Computed values

Crystal; Space group; System; Method; Remark; Result
PdH; Fm-3m; r2SCAN structure; LAK; the lattice has imaginary phonons at 295 K in one or more functionals; product ρλ of resistivity and mean free path (constant mean free path) 9.01 ×10⁻¹⁶ Ω m²
low quartz (silica); -; Naᵢ-Al_Si associate, charge 0, C1 symmetry, atom: the defect's Al, with 4 O as neighbours; HSE06 at r2SCAN's lattice; -; single-atom (Einstein) wavenumber (stiffest axis, with all other atoms held) 630 cm-1
amorphous Ga₂O₃ (a-Ga₂O₃); -; Ga atom (bonded to 6 O at 1.87 to 2.13 Å), sample 4, generated by quenching, no defect introduced; r2SCAN with semicore states; "such values missed their lab check; a learned potential made the glass"; quadrupole coupling C_Q of ⁷¹Ga -13.0 MHz
V_O with 2 added Cl near the a-Al₂O₃/a-InGaZnO₄ interface; -; in the amorphous Al₂O₃, 0.6 Å away from interface 1; HISS; "one site in one model; shallow levels aren't counted"; "stable charge with the Fermi level at the VBM of amorphous InGaZnO4 2 e; stable charge with the Fermi level at the CBM of amorphous InGaZnO4 0.00 e"
the gas-phase reaction SbH2(NMe2) → SbH3 + MeN=CH2; -; -; transition-state theory on ωB97M-V//PBE0-D3(BJ); not checked against measurements; "log10 of the high-pressure rate constant in s⁻¹ (200 °C) -18.9; log10 of the high-pressure rate constant in s⁻¹ (300 °C) -13.3; log10 of the high-pressure rate constant in s⁻¹ (400 °C) -9.3"
CoCl₂(101̄4) with a single extra CoCl₂ formula unit; -; reaction Co* + 2 Cl* + CH4(g) → CoCl(CH3)(g) + HCl(g) at the added Co atom (originally bonded to 4 Cl), simulation cell with a 1.49 nm² cross-section parallel to the surface; HSE06-D3(BJ)//r2SCAN+rVV10; r2SCAN+rVV10 missed its lab check on which materials etch; overall reaction energy per atom removed 3.34 eV
the aqueous reaction CH3C(O)OOH + GeH(SiH3)3 → CH3COOH + GeH(SiH3)2(OSiH3); -; undissociated molecules at 1 mol/L in pure water, no explicit solvent; PBE0-D3(BJ)/SMD//B3LYP-D4; checked against only a few measurements; Gibbs energy of reaction at 25 °C -390.5 kJ/mol
clean TiN (100) facet; -; "reaction HfCl4 → HfCl3* + Cl* at a full inhibitor layer of aniline (bound by aniline → C6H6N* + ½ H2; 4.5 per nm²), 1.78 nm² supercell, gas pressure 10 Pa"; transition-state theory on rev-vdW-DF2//r2SCAN+rVV10; "not checked against measurements; from a constrained structure, not a true saddle; other bonds change too; the inhibitors move aside, over an unknown barrier; with estimated vibrations"; "log10 of the net rate per site in s⁻¹, ignoring competing reactions (150 °C) -17.5; log10 of the net rate per site in s⁻¹, ignoring competing reactions (250 °C) -14.4; log10 of the net rate per site in s⁻¹, ignoring competing reactions (350 °C) -12.2"